Calculated properties

rVV10 predicts that rhombohedral titanium cobalt chloride (TiCoCl6) (R3, no. 146) has a density ρ of 2.906 g/cm3, a mean NN distance of 2.382 Å, an a of 6.091 Å, a unit-cell parameter c of 17.05 Å and a mean Co-site bond distance (CN = 6) of 2.441 Å.

PBEsol predicts that orthorhombic LiTaO3 (lithium tantalate) (Cmcm, no. 63) has a density ρ of 5.606 g/cm3, a mean NN distance of 1.903 Å, an a of 6.589 Å, a unit cell dimension b of 7.526 Å, a unit-cell parameter c of 5.636 Å and a shortest Ta nearest-neighbor distance of 1.795 Å. In experiments on LiTaO3 (R3c), the density is 7450 kg/m³ (single crystal, trigonal 3m).

r2SCAN gives In2GaAlP4 (Cm) a density ρ of 4.087 g/cm3, a mean NN distance of 2.411 Å, an a of 13.30 Å, a unit cell dimension b of 4.006 Å, a unit-cell parameter c of 6.971 Å and a conventional-cell β of 99.88 degrees.

PBE predicts that trigonal ordered Mg0.25Hg0.75S0.5Te0.5 (P3m1, no. 156) has a density ρ of 6.395 g/cm3, a mean NN distance of 2.651 Å, an a of 4.430 Å, a unit-cell parameter c of 14.45 Å and a mean Hg-site bond distance (CN = 4) of 2.766 Å.

PBE predicts that hexagonal YH3O3 has a density ρ of 3.753 g/cm3, a mean NN distance of 1.180 Å, an a of 6.356 Å, a unit-cell parameter c of 3.539 Å and a mean Y-site bond distance (CN = 15) of 2.572 Å. In experiments on it, the density is 3.81 g/cm³ (hexagonal) and a = 6.24, c = 3.53 Å (Y(OH)3 type).

r2SCAN gives orthorhombic C2 Ge2 Si3 Zr1 (Amm2, no. 38) a density ρ of 4.339 g/cm3, a mean NN distance of 2.055 Å, an a of 3.790 Å, a unit cell dimension b of 6.172 Å, a unit-cell parameter c of 11.28 Å and a mean Zr-site bond distance (CN = 2) of 2.155 Å.

PBE predicts that NaCl-type lanthanum arsenide (+1.5% equibiaxial strain in (001)) has a density ρ of 5.824 g/cm3, a mean NN distance of 3.083 Å, a shortest As–neighbor distance in the first coordination shell of 3.083 Å, a maximum first-shell bond length around arsenic of 3.144 Å and a perpendicular strain ε_⊥ along the (001) normal of -0.458 %.

PBE gives MnCoPd3Cu3 (P-4m2) a density ρ of 9.529 g/cm3, a mean NN distance of 2.623 Å, an a of 3.800 Å, a unit-cell parameter c of 7.528 Å and a mean Cu-site bond distance (CN = 12) of 2.663 Å.